DFT results

Formula & Space group & Case & Functional & Remark & Result \\
\hline
Cd2ScN & R-3m & - & PET-MAD-S 1.6 (machine-learned potential) & - & Hill-averaged shear modulus GH 33.42 GPa; Hill-averaged Young's modulus 88.35 GPa; C11 130.8 GPa; C12 46.38 GPa; C13 63.08 GPa; C33 140.6 GPa \\
tetragonal Ag2 Cu2 Ga1 In1 Sc2 & P-4m2 & superlattice, 1/1 stacking & PET-MAD-S 1.6 (machine-learned potential) & - & Hill-averaged shear modulus GH 31.76 GPa; Hill-averaged Young's modulus 85.33 GPa; Hill-averaged Poisson ratio 0.343; speed of sound (longitudinal, polycrystalline) 4.191 km/s; isotropic aggregate VS 2.047 km/s; θD from the mean sound velocity 266.8 K \\
Ag2BiSb & Pmma & 1 + 1 superlattice & PET-OMAD-S (machine-learned potential) & doubtful: it relaxed to a cell whose proportions differ from the given one's by over 8% & Hill-averaged shear modulus GH 17.96 GPa; Hill-averaged Young's modulus 49.74 GPa; highest Γ-point phonon frequency of the simulation cell 151.1 cm⁻¹; Hill-averaged Poisson ratio 0.384; speed of sound (longitudinal, polycrystalline) 3.100 km/s; isotropic aggregate VS 1.344 km/s \\
hexagonal Cd1 Mn1 Se2 & P-6m2 & superlattice, 2/2 stacking & MACE-MPA-0 (machine-learned potential) & not the ground state & Hill-averaged shear modulus GH 15.13 GPa; Hill-averaged Young's modulus 41.92 GPa; Hill-averaged Poisson ratio 0.386; speed of sound (longitudinal, polycrystalline) 3.657 km/s; isotropic aggregate VS 1.577 km/s; θD from the mean sound velocity 188.7 K \\
tetragonal Li2 O2 Sr1 & I4_1/amd & - & MACE-MPA-0 (machine-learned potential) & - & Hill-averaged shear modulus GH 36.28 GPa; Hill-averaged Young's modulus 90.81 GPa; C11 99.64 GPa; C12 17.95 GPa; C13 44.33 GPa; C33 168.3 GPa \\
tetragonal As1 Cr4 P1 & P4/nmm & superlattice, 2/2 stacking & DFT (r2SCAN) & not the ground state; doubtful & Hill-averaged shear modulus GH 57.82 GPa; Hill-averaged Young's modulus 141.8 GPa; orbital magnetic moment of the most magnetic element -0.006 μB; Hill-averaged Poisson ratio 0.226; speed of sound (longitudinal, polycrystalline) 5.430 km/s; isotropic aggregate VS 3.229 km/s \\
orthorhombic Cu1 Hf2 Pd1 & Pmm2 & superlattice, 3/3 stacking & PET-OMAD-S (machine-learned potential) & - & Hill-averaged shear modulus GH 58.54 GPa; Hill-averaged Young's modulus 153.2 GPa; Hill-averaged Poisson ratio 0.309; speed of sound (longitudinal, polycrystalline) 4.064 km/s; isotropic aggregate VS 2.138 km/s; θD from the mean sound velocity 276.4 K \\
tetragonal Ba2 Bi1 O1 Sb1 Sr2 & I4mm & superlattice, 1/1 stacking & MACE-MPA-0 (machine-learned potential) & - & Hill-averaged shear modulus GH 19.10 GPa; Hill-averaged Young's modulus 47.71 GPa; C11 57.45 GPa; C12 17.57 GPa; C13 18.45 GPa; C33 61.53 GPa \\
orthorhombic Ga1 La3 Mg2 & Cmmm & - & SevenNet-l3i5 (machine-learned potential) & - & Hill-averaged shear modulus GH 9.11 GPa; Hill-averaged Young's modulus 25.31 GPa; highest Γ-point phonon frequency of the simulation cell 168.4 cm⁻¹; Hill-averaged Poisson ratio 0.390; speed of sound (longitudinal, polycrystalline) 3.184 km/s; isotropic aggregate VS 1.354 km/s \\
Nb6InSn & P-4m2 & 2 + 2 superlattice & SevenNet-l3i5 (machine-learned potential) & - & Hill-averaged shear modulus GH 40.89 GPa; Hill-averaged Young's modulus 112.9 GPa; Hill-averaged Poisson ratio 0.381; speed of sound (longitudinal, polycrystalline) 4.955 km/s; isotropic aggregate VS 2.176 km/s; θD from the mean sound velocity 274.1 K \\
hexagonal Al1 Mo4 N2 Ru1 & P-6m2 & superlattice, 1/1 stacking & PET-MAD-S 1.6 (machine-learned potential) & - & Hill-averaged shear modulus GH 112.5 GPa; Hill-averaged Young's modulus 291.1 GPa; C11 387.4 GPa; C12 138.2 GPa; C13 142.5 GPa; C33 518.1 GPa \\
hexagonal Al1 Mg2 Ni1 & P6_3/mmc & - & EAM (force field) & - & Hill-averaged shear modulus GH 16.08 GPa; Hill-averaged Young's modulus 44.68 GPa; C11 92.70 GPa; C12 75.20 GPa; C13 50.21 GPa; C33 80.02 GPa \\
triclinic Bi1 Li2 Sb1 Sr2 Te6 & P-1 & superlattice, 2/2 stacking & PET-OMAD-S (machine-learned potential) & - & Hill-averaged shear modulus GH 15.59 GPa; Hill-averaged Young's modulus 39.99 GPa; Hill-averaged Poisson ratio 0.283; speed of sound (longitudinal, polycrystalline) 3.017 km/s; isotropic aggregate VS 1.661 km/s; θD from the mean sound velocity 174.5 K \\
rhombohedral Al1 Ca1 Pd1 Si1 & R3m & - & PET-OMat-S (machine-learned potential) & - & Hill-averaged shear modulus GH 33.27 GPa; Hill-averaged Young's modulus 85.76 GPa; C11 151.8 GPa; C12 74.24 GPa; C13 31.38 GPa; C33 81.07 GPa \\
orthorhombic Al1 Pd1 Y2 & Amm2 & - & PET-OMat-S (machine-learned potential) & - & Hill-averaged shear modulus GH 14.76 GPa; Hill-averaged Young's modulus 41.17 GPa; highest Γ-point phonon frequency of the simulation cell 266.3 cm⁻¹; Hill-averaged Poisson ratio 0.395; speed of sound (longitudinal, polycrystalline) 3.951 km/s; isotropic aggregate VS 1.648 km/s \\
rhombohedral Pb2 S1 Se1 & R-3m & superlattice, 1/1 stacking & SevenNet-0 (machine-learned potential) & - & Hill-averaged shear modulus GH 21.04 GPa; Hill-averaged Young's modulus 54.72 GPa; Hill-averaged Poisson ratio 0.300; speed of sound (longitudinal, polycrystalline) 3.107 km/s; isotropic aggregate VS 1.660 km/s; θD from the mean sound velocity 180.6 K \\